SevenNet-0 (machine-learned potential) gives CuGeNS in P6_3mc a lowest zone-centre optic mode frequency (negative when imaginary) of -116.4 cm^-1.
PBEsol+SOC gives BiCa2Sb2 in Immm a density of states within about 0.2 eV of the Fermi energy of 0.391 states/eV per atom.
r²SCAN predicts that NaRbTeCl6 in P312 has a lowest zone-centre optic mode frequency (negative when imaginary) of 20.50 cm^-1, a mean high-frequency relative permittivity of 2.764, a n_avg (long-wavelength limit, mean over directions) of 1.663 and a ne − no of -0.064.
LDA (VWN) predicts that A15-type V3Ge has a density of states within about 0.2 eV of the Fermi energy of 1.581 states/eV per atom.